DFT results

- Ag<sub>2</sub>AuBiCa<sub>4</sub> (R-3m): PET-OMat-S (machine-learned potential) Hill-averaged shear modulus G<sub>H</sub> 18.26 GPa, Young's modulus (Voigt–Reuss–Hill average) 47.01 GPa, C<sub>11</sub> 65.20 GPa, C<sub>12</sub> 26.73 GPa, C<sub>13</sub> 23.96 GPa, C<sub>33</sub> 54.15 GPa
- AgAl<sub>2</sub>NaSe<sub>4</sub> (I-4): MACE-MPA-0+D3(BJ) (machine-learned potential) Hill-averaged shear modulus G<sub>H</sub> 8.41 GPa, Young's modulus (Voigt–Reuss–Hill average) 23.69 GPa, maximum phonon frequency at Γ (simulation cell) 368.6 cm-1, Poisson's ratio (Voigt–Reuss–Hill average) 0.409, polycrystalline P-wave velocity 3.618 km/s, speed of sound (shear waves, polycrystal) 1.418 km/s